First-principles data

compound & system & theory & remark & energy of adsorption, negative when adsorption is favorable [eV] \\
\hline
InMe3 adsorbed on amorphous SiO2 with 4.1 F per nm² & coverage 0.69 per nm², intact & r2SCAN+rVV10 & not checked against measurements; one small patch, and a learned potential made the glass; the surface is metastable, as it has a lower form & -0.60 \\